Computed values

reaction Ru(EtCp)(dmpd)* → Ru(CH3C(CH)CHC(CH2)CH3)(EtCp)* + H* on Ru(10-15) precovered with 1.2 dmpd per nm², 1.69 nm² cell, dmpd: 2,4-dimethylpentadienyl by r2SCAN+rVV10//rev-vdW-DF2 (remark: the same calculation in rev-vdW-DF2 missed its lab check on clean surfaces' barriers) -> barrier height from the adsorbed reactant to the transition state 0.24 eV, transition-state energy referenced to the vapour-phase reactant -2.45 eV, coverage-induced shift of the transition-state energy from its clean-surface value, both relative to the gas phase 1.90 eV
amorphous In-Zn-O with In:Zn = 1:5, O atom (bonded to 2 In and 2 Zn; 3.32 Å from the defect) at an O vacancy holding one H (charge +1; as H on metal; the missing O was bonded to 4 Zn; nearest metals Zn at 1.9 Å, Zn at 2.0 Å, Zn at 2.2 Å, Zn at 2.3 Å and Zn at 2.7 Å) by r²SCAN (remark: not checked against measurements; a learned potential made the glass; without the cell's charged background, about 0.2 eV higher per unit of positive charge; with the core hole its sign may differ) -> initial-state O 1s core-level shift (CLS) from the mean O binding energy in the defect-free film 0.26 eV, O 1s binding energy shift in the initial-state approximation, relative to the same atom without the defect -0.02 eV
NO* + * → N* + O* on Al-terminated NiAl(100), with * a surface site by harmonic transition-state theory on RPBE//rev-vdW-DF2 -> decadic logarithm of the forward rate coefficient in s⁻¹ at 200 °C 12.8, decadic logarithm of the forward rate coefficient in s⁻¹ at 300 °C 12.8, decadic logarithm of the forward rate coefficient in s⁻¹ at 400 °C 12.9, base-10 logarithm of the per-site reverse rate constant in s⁻¹ at 300 °C and unit coverages -10.4
wurtzite aluminum nitride, sulfur-zinc pair (S_N–Zn_Al), charge +1, spin 1/2, about Cs symmetry, nucleus: N with 3 Al at 1.91 Å and 1 Zn at 2.14 Å, with the most spin by HSE -> p-projected spin magnetization within the atom's PAW sphere 0.396 electrons
C (Fd-3m), N on C's site next to Si on C's site, charge -1, Cs symmetry, local vibrational mode: the 2nd highest of 2 by r²SCAN -> isotopic shift in harmonic frequency on replacing the defect's ¹⁴N with ¹⁵N -14.8 cm-1, Δω_harm (²⁸Si→³⁰Si at defect Si) -2.3 cm-1
rock salt-type GaN:Sr,Ge (4.17% Sr, 4.17% Ge, relative to all cations), stress-free, Ga₄₄Sr₂Ge₂N₄₈ SQS supercell, one configuration by r2SCAN+rVV10 -> unit-cell volume per cation site 19.36 Å^3
hydroxylated α-Al₂O₃(0001) slab carrying 15.3 bridging OH groups per square nanometer of surface, C atom (in a molecule with no bond to the surface; bonded to H and 2 C; one of 5 alike) of intact adsorbed PhSH, adsorption density 0.73 nm⁻² by HSE06 ΔSCF on r2SCAN+rVV10 geometries (remark: not checked against measurements) -> core-level C 1s binding-energy shift (relative to C bonded to H and 2 C in gaseous PhSH, a mean over 5 such atoms) -0.87 eV
the reaction Si2Cl6* → SiCl2SiCl3* + Cl* on Si-terminated tetragonal MoSi2(112) precovered with 3.0 (Cp) per nm², 1.65 nm² cell by rev-vdW-DF2 (remark: this method missed its lab check on clean surfaces' barriers; the layer rearranges into a higher form than its reference, and a lower one may exist; the search may have missed a lower arrangement of the layer) -> barrier height from the adsorbed reactant to the transition state 1.00 eV, transition-state energy referenced to the vapour-phase reactant 0.39 eV
O replacing As near the interface of Al₂O₃ on As-terminated In₀.₅Ga₀.₅As(001), d = 7.3 Å from interface 1 on the In₀.₅Ga₀.₅As side, upper In₀.₅Ga₀.₅As (001) face with As termination contacting Al₂O₃, 2×Ga + 2×In coordination by TASK (remark: one site in one model; the same calculation in HSE06 missed its lab check) -> +1/-1 trap level above the In₀.₅Ga₀.₅As valence band edge 0.48 eV
OH-covered β-Ga₂O₃(010) (terminal hydroxyl density 5.8 nm⁻², bridging hydroxyl density 5.8 nm⁻²), surface Ga atom (bonded to 5 O, and to N of the adsorbate; 1.7 Å below the adsorbate-free surface's top heavy atom) beside the adsorbed product of the step O-H* + Zr(NMe2)4 → O-Zr(NMe2)3* + HNMe2, adsorption density 0.73 nm⁻² by PBEsol ΔSCF on r2SCAN+rVV10 geometries (remark: its lab check passed, but had no case like this; the product may have lower forms) -> gallium 2p3/2 core-electron binding energy shift (ΔCEBE) from the same level in the substrate -0.42 eV
germanium-doped Hf₀.₇₅Zr₀.₂₅O₂ in the polar Pca2_1 phase, Ge on 6.25% of cation sites, stress-free, Hf₂₃Zr₇Ge₂O₆₄ SQS supercell, one configuration by LDA (remark: not checked against measurements) -> average high-frequency dielectric constant ε_∞ 5.20
gas-phase dissociation Mn(EtCp)(OH)⁻ → Mn(EtCp)⁻ + OH by ωB97M-V//ωB97X-D3(BJ) (remark: not checked against measurements; spin-contaminated) -> dissociation energy D_0 3.90 eV
5-atom Mn cluster on the clean TiSi₂ (C54) (001) surface, best structure from the search, no reaction with the substrate by r2SCAN+rVV10 (remark: this method missed its lab check; rests on an intact structure that is metastable against reacting with the surface; the thin slab distorts; the surface is metastable, as it has a lower form) -> island binding energy per atom with respect to well-separated adatoms (> 0 if bound) 0.52 eV, detachment energy of one atom to an isolated adatom 0.66 eV, mean adsorption energy per atom relative to free atoms (positive = exothermic) 3.01 eV, E_3 + E_2 − E_N (adsorbed clusters, N the total number of atoms) 0.39 eV
amorphous In-Ga oxide (In:Ga = 3:1), O atom (bonded to 4 In at 2.12 to 2.25 Å), defect-free, quenched sample 8 by LAK on r2SCAN geometries (remark: such values missed their lab check; a learned potential made the glass) -> ¹⁷O quadrupolar coupling constant C_Q 2.95 MHz
amorphous In-Zn-O with In:Zn = 5:1, O atom (bonded to 3 In; to 4 In without the defect; 2.89 Å from the defect) at an O vacancy holding two H (charge 0; as two H on metals; the missing O was bonded to 2 In and 1 Zn; nearest metals Zn at 1.9 Å, In at 2.2 Å, In at 2.4 Å, Zn at 3.2 Å and In at 3.4 Å) by r²SCAN (remark: not checked against measurements; a learned potential made the glass; the structure isn't a minimum in HSE06; with the core hole its sign may differ) -> initial-state O 1s core-level shift (CLS) from the mean O binding energy in the defect-free film 0.28 eV, O 1s binding energy shift in the initial-state approximation, relative to the same atom without the defect 0.12 eV
Si vacancy (V_Si) near the SiO₂/4H-SiC(112̄0) interface, 4H-SiC side of interface 1, depth 2.3 Å, site with 4 C neighbors by HSE (remark: one site in one model; the defect moves or rebonds away from this site; its rebonding leaves an atom further out short of a bond; this method missed its lab check) -> C1̄3 Fermi contact hyperfine constant A_iso of the most spin-polarized atom, charge state +1 120.0 MHz
H₂O* dissociation to OH* and H* on the Ir(211) surface with 1.6 preadsorbed EtCp ligands per nm², supercell area of 1.82 nm² by r2SCAN+rVV10//rev-vdW-DF2 (remark: the same calculation in rev-vdW-DF2 missed its lab check on clean surfaces' barriers; the clean surface's cell may differ in width) -> coverage-induced shift of the transition-state energy from its clean-surface value, both relative to the gas phase -0.01 eV
HNMe2 adsorbed on Ge(110), with one H on each top Ge atom, undissociated, 0.74 molecules/nm² by r2SCAN+rVV10 -> smallest interatomic distance between non-bonded adsorbate N and surface Ge atoms 3.18 Å
ZrSi2 (Cmcm) by PBEsol on rescaled r2SCAN geometries -> bulk density of states at the Fermi energy 0.217 states/(eV atom)
amorphous Ga-Zn-O with Ga:Zn = 5:1, H atom (neighbours Ga at 1.66 Å (which has 3 O), Ga at 1.77 Å (3 O); nearest O at 2.55 and 2.65 Å) at an O vacancy holding one H (charge +1; as H on metal; the missing O was bonded to 3 Ga and 1 Zn; nearest metals Ga at 1.7 Å, Ga at 2.1 Å, Ga at 2.3 Å, Zn at 2.8 Å and Ga at 3.5 Å) by LAK on r2SCAN geometries (remark: such values missed their lab check, which had only other elements; a learned potential made the glass) -> ²H QCC (C_Q) 0.073 MHz, EFG tensor asymmetry 0.32
adsorbed N(CH₃)₂ on Al/Cu-terminated η2-CuAl(001), axes b < c < a, supercell area of 1.23 nm² by optB88-vdW//rev-vdW-DF2 (remark: not checked against measurements; the surface itself rearranges; may be far too high, as forms that rebuild the surface were set aside) -> average formation energy per adsorbate at a coverage of 6.5 nm⁻², relative to gas-phase CH₄, NH₃ and H₂ 1.55 eV
the gas-phase dissociation YH(tBu)2 → YH(tBu) + tBu by r2SCAN-D4//ωB97X-D3(BJ) (remark: not checked against measurements) -> bond dissociation energy D_0 2.24 eV
rhodium aluminide (RhAl) (Pm3̄m, No. 221), Ir dissolved, element-rich limits at μ_i = μ_i(pure element) or where a vacancy formation energy reaches zero, other compounds neglected by RPBE on r2SCAN geometries (remark: the same calculation in r2SCAN missed its lab check; this route is in doubt) -> Rh-rich equilibrium activation enthalpy of diffusion via V_Al, with its most stable site as the zero of energy 2.96 eV, activation energy for Al-vacancy-mediated diffusion at equilibrium under Al-rich conditions, referenced to the most stable site 7.72 eV
the aqueous cleavage of the Ge-O bond of Ge(OH)3-OSiH3 (a cluster model of SiGe's oxide) by OH⁻, 2 further explicit waters, etchant at 1 mol/L, associative path by r2SCAN-D4/SMD//B3LYP-D4 (remark: this method missed its lab check; the change with temperature is unreliable) -> decadic logarithm of the Eyring–Polanyi rate per bond in s⁻¹ at 80 °C with etchant at 1 mol dm⁻³ 8.3
TS2 for aqueous Si–Ge hydrolysis of Si(OH)₂F-GeH₃ (SiGe cluster model) by H2O, 3 further explicit waters, in pure water, associative path; at this point: Si-Ge breaks by B3LYP-D4/C-PCM -> distance between the central Si and the leaving Ge 3.162 Å, modulus of the imaginary frequency ω_i 74 cm-1
ordered Hf₀.₅Zr₀.₅O₂ (Pc, No. 7), chromium substitutional on hafnium, polar orthorhombic phase, Hf and Zr in alternate (001) planes, charge -2, spin 2, about C1 symmetry, nucleus: Zr with 7 O at 2.05 to 2.24 Å, 3.39 Å from the atom with the most spin by HSE (remark: hardly checked against measurements for such a metal; the isotropic part is numerically unsure by about 3 MHz; the isotropic part lacks core polarization) -> isotropic component of the ⁹¹Zr hyperfine tensor -0.95 MHz
SiH2Cl adsorbed on Si-terminated CoSi2(111) precovered with 9.0 Cl per nm², 1.12 nm² cell by r2SCAN+rVV10//rev-vdW-DF2 (remark: the same calculation in rev-vdW-DF2 missed its lab check on clean surfaces; may include a further rebuilding of the surface) -> formation energy (gas-phase references: SiH₄, HCl, H₂) -0.52 eV, E_ads − E_ads(clean surface), positive if weaker 1.38 eV
thermal ALD of ZrAl3 on Al-terminated D023-ZrAl3(110) from ZrCl4, then Al(N(CH3)2)3, then H2, doses: 10 Pa for 2 s then 100 Pa for 10 s then 100 Pa for 10 s, with 5 s purges by a mean-field microkinetic model on rev-vdW-DF2 (worse than guessing on published processes) (remark: this model missed its lab check; saturation is unsure, as dense layers rebuild the surface; no growth of ZrAl3, with solid ZrN favoured; that may be false, as this functional puts deposition too far uphill) -> net Al GPC at 100 °C -0.0084 atoms/nm², net Zr GPC at 100 °C 0.00 atoms/nm²
interstitial H in amorphous In2O3 (in cells of 150 atoms), independent structural model 3 with 150 atoms by HISS + transition-state theory with r2SCAN prefactors (remark: a learned potential made the glass; the activation energy is too high, to judge by measurements on In-Ga-Zn oxides) -> activation energy for defect diffusion (charge +1, 100–400 °C) 1.16 eV, log10 of the Arrhenius prefactor of the diffusivity in cm²/s for charge +1 between 100 and 400 °C -2.8
SiC (polytype 3C, space group F-43m, dopant Tl, C-site dopant occupancy 6.25%, concentration 3.0×10²¹ cm⁻³), periodic neutral impurities, r2SCAN lattice of the undoped host, spin-orbit coupling neglected by LAK on r2SCAN geometries (remark: not checked against measurements; its carriers are neither clearly free nor bound; the valence band edge is ill-defined) -> calculated mean position of the second-lowest minority-spin-channel impurity band within the gap with respect to the valence-band top 1.92 eV, calculated bottom of the second-lowest minority-spin impurity band in the gap above the valence band edge 1.62 eV, calculated top of the second-lowest minority-spin impurity band in the gap above the valence band edge 2.38 eV, filling of the second-lowest minority-spin impurity band in the gap 49 %, fraction on Tl of the second-lowest minority-spin impurity band in the band gap 31 %, projection of the second-lowest minority-spin in-gap impurity band onto the atoms adjacent to Tl 26 %
amorphous InGaZnO₄ surface carrying 6.9 × 10¹⁴ OH/cm², band of the rock of CH2 bonded to C and N (mixed with the rock of CH3 bonded to C; the lower in wavenumber of 2 such; 2 modes per cell) at the reacting site before the step O-SiH2(NEt2)* + H2O → O-SiH2(OH)* + HNEt2 (earlier: SiH2(NEt2)2 binds at O-H and loses NEt2 as HNEt2), 1.2 nm² surface cell by GGA-PBEsol (remark: not checked against measurements; one small patch, and a learned potential made the glass; rough, from few k-points) -> integrated IR absorption intensity per cell, summed over both in-plane polarisations 17 km/mol
clean (110) surface of molybdenum, surface Mo atom (bonded to H and 10 Mo; level with the adsorbate-free surface's top heavy atom) beside reacted W(NtBu)2(NMe2)2 (split into C10H24N3W (on Mo) and C2H6N (on Mo)), adsorption density 0.65 nm⁻² by r2SCAN+rVV10 (remark: other products may be lower) -> bond length d(Mo-H) 2.14 Å, Mo-Mo bond length (min) 2.66 Å, d_max(Mo–Mo) 3.16 Å